MnFeAl12(0 1 1) surface [Amm2] (Al termination above 2 Al, 2 Al, Al and Mn and, on the other side, Al termination above 2 Al, 2 Al, Al and Fe) was studied in r2SCAN, where its mean surface energy equals 1.35 J/m² and its mean tensile surface stress averaged over directions equals 1.3 N/m.

Within r2SCAN, Sc4Mg3Ga(0 0 1) surface [P4/mmm] (Sc termination above Mg and, on the other side, Mg termination above Sc and Mg) is found to have a mean surface energy of 1.08 J/m² and a mean tensile surface stress averaged over directions of 1.6 N/m.

The (10-11) surface of Y5Sb3 [P63/mcm] (ending in 2 Y over Sb and, on the other side, ending in Sb over Y) was studied in r²SCAN+rVV10, where its mean surface energy equals 1.20 J/m² and its mean tensile surface stress averaged over directions equals 1.1 N/m.

YNi6Si6(1 0 1) surface [P-4b2] (half a plane of Y termination above Ni3Si3 and, on the other side, half a plane of Y termination above NiSi2) was studied in r2SCAN, where its mean surface energy equals 1.89 J/m² and its mean tensile surface stress averaged over directions equals 0.8 N/m.

Within r2SCAN, lanthanum nickel carbide(0 1 1) surface [Amm2] (La termination above C and, on the other side, Ni termination above C) is found to have a mean surface energy of 1.56 J/m² and a mean tensile surface stress averaged over directions of 1.0 N/m.

Within r2SCAN, weberite-type calcium pyroantimonate(0 0 1) surface (O termination above 2 O and, on the other side, 4 O termination above Ca2Sb2) is found to have a mean surface energy of 1.64 J/m² and a mean tensile surface stress averaged over directions of 0.1 N/m.

Ba7Ga4Sb9(1 0 0) surface [Pmmn] (Ba3Ga2Sb5 termination above Ga and, on the other side, Ga termination above 2 Sb) was studied in r²SCAN+rVV10, where its mean surface energy equals 0.73 J/m² and its mean tensile surface stress averaged over directions equals 0.8 N/m.

EuCdSn(10-10) surface [P63mc] (CdSn termination above CdSn and, on the other side, 2 Eu termination above CdSn) was studied in r2SCAN, where its mean surface energy equals 1.04 J/m² and its mean tensile surface stress averaged over directions equals 0.2 N/m.

FeSeS(1 0 1) surface [Pmn21] (Se termination above Fe and, on the other side, S termination above Fe) was studied in r2SCAN, where its mean surface energy equals 0.85 J/m², its empty surface states below conduction bottom equals 0.19 eV and its mean tensile surface stress averaged over directions equals 0.4 N/m.

AlTa7N8(3 3 1) surface [Fm-3m] (half a plane of Ta termination above 2 N) was studied in r2SCAN, where its mean surface energy equals 1.95 J/m² and its mean tensile surface stress averaged over directions equals 1.4 N/m.

CsNiI3(10-11) surface [P63/mmc] (I (out of CsI) termination above Ni, CsI and 2 I and, on the other side, Cs (out of CsI) termination above 2 I, Ni, 2 I, CsI and Ni) was studied in r²SCAN+U+rVV10, where its mean surface energy equals 0.29 J/m², its filled surface states above valence top equals 0.31 eV, its empty surface states below conduction bottom equals 0.20 eV and its mean tensile surface stress averaged over directions equals 0.1 N/m.

Y2AuIn(1 0 0) surface [P4/mmm] (2 Y termination above AuIn and, on the other side, AuIn termination above 2 Y) was studied in r2SCAN, where its mean surface energy equals 1.34 J/m² and its mean tensile surface stress averaged over directions equals 0.6 N/m.

ScZr6In(1 0 0) surface [P4/mmm] (ScZr2In termination above 4 Zr and, on the other side, 4 Zr termination above ScZr2In) was studied in r2SCAN, where its mean surface energy equals 1.52 J/m² and its mean tensile surface stress averaged over directions equals 1.7 N/m.

Within r2SCAN, the (001) surface of La2Mg4IrPd [Amm2] (ending in La over 2 Mg and Ir and, on the other side, ending in La over 2 Mg and Pd) is found to have a mean surface energy of 0.85 J/m² and a mean tensile surface stress averaged over directions of 1.2 N/m.

Within r2SCAN, the (10-10) surface of YPtP [P-6m2] (ending in Y over Pt and, on the other side, ending in P over Pt) is found to have a mean surface energy of 1.81 J/m² and a mean tensile surface stress averaged over directions of 0.8 N/m.

Within r2SCAN, DyCuSi(10-10) surface [P63/mmc] (2 Dy termination above CuSi and, on the other side, CuSi termination above CuSi) is found to have a mean surface energy of 1.98 J/m² and a mean tensile surface stress averaged over directions of 1.1 N/m.

Within r2SCAN, CsCl-type MgPd(1 1 1) surface (Pd termination above Mg and, on the other side, Mg termination above Pd) is found to have a mean surface energy of 1.46 J/m² and a mean tensile surface stress averaged over directions of 1.0 N/m.

Within r2SCAN, Y2Co12P7(0001) surface [P-6] (YCo6P4 termination above YCo6P3 and, on the other side, YCo6P3 termination above YCo6P4) is found to have a mean surface energy of 2.11 J/m² and a mean tensile surface stress averaged over directions of 2.1 N/m.

Within r²SCAN+U, SrMoF6(0001) surface [R-3] (3 F termination above Mo and, on the other side, Sr termination above 3 F) is found to have a mean surface energy of 0.56 J/m², a filled surface states above valence top of 0.24 eV and a mean tensile surface stress averaged over directions of -0.9 N/m.

Within r2SCAN, Heusler Ru2MnSn(1 1 1) surface (half a plane of Ru termination above Sn and, on the other side, half a plane of Ru termination above Mn) is found to have a mean surface energy of 2.38 J/m² and a mean tensile surface stress averaged over directions of 2.0 N/m.

Within r2SCAN, the (100) surface of SrMg4Ge2 [P42/mnm] (ending in Mg over Mg and Ge and, on the other side, ending in Sr over Mg) is found to have a mean surface energy of 0.92 J/m² and a mean tensile surface stress averaged over directions of 0.4 N/m.

Within r2SCAN, SrIr4B4(1 0 0) surface [P42/n] (Sr termination above Ir and, on the other side, Ir termination above IrB) is found to have a mean surface energy of 1.70 J/m² and a mean tensile surface stress averaged over directions of -0.1 N/m.

Within r2SCAN, the (10-1) surface of Ca2HfSnN4 [P2/m] (ending in N over CaSn and, on the other side, ending in CaHfN2 over N) is found to have a mean surface energy of 0.93 J/m², a filled surface states above valence top of 0.32 eV and a mean tensile surface stress averaged over directions of 2.5 N/m.

Within r2SCAN, the (10-11) surface of GdFe4B [P6/mmm] (ending in Gd over Fe and, on the other side, ending in Fe over Fe and 2 Fe) is found to have a mean surface energy of 2.18 J/m² and a mean tensile surface stress averaged over directions of 0.8 N/m.